PW91 run on ScInO3 [R3c], on the lattice of ScBiO3 finished: computed smallest direct gap = 1.939 eV
HSE06@PBE run on BiInSe3, sheet finished: computed smallest direct gap = 1.095 eV
PBE0 run on BAl3N4 [Cm] finished: computed smallest direct gap = 5.621 eV
GW (G0W0 from PBE) run on ScAlN2 [P3m1] finished: computed smallest direct gap = 4.481 eV
AM05 run on Sr2GaTaO6 [I4/m], uniaxially strained by -2% along [001] finished: computed smallest direct gap = 4.139 eV
DFT (PBEsol) run on ordered In0.25Al0.75N [P3m1], 2 GPa finished: computed smallest direct gap = 1.421 eV
r2SCAN meta-GGA run on cubic BaTiO3 [Pm-3m], -1.2% uniaxial strain along [110] finished: computed smallest direct gap = 2.212 eV [lab value: unstrained BaTiO3 (Pm-3m): band gap 3.41 eV (thermal gap from high-temperature equilibrium conductivity (above 600 C), conductivity minimum vs PO2)]
PBE0@PBE run on W2MoS3Se3, freestanding sheet, +1% equibiaxial in-plane strain finished: computed smallest direct gap = 2.744 eV
GW (G0W0 from PBE) run on CdZn3S3Se [R3m] finished: computed smallest direct gap = 2.420 eV
r2SCAN+D3(BJ) run on Zn2SSe [P3m1] finished: computed smallest direct gap = 2.081 eV
HSE06@PBE run on ordered Mg0.75Cd0.25O [Cm] finished: computed smallest direct gap = 2.991 eV
r2SCAN+rVV10 run on In2AlN3 [P-3m1], 8 GPa finished: computed smallest direct gap = 1.989 eV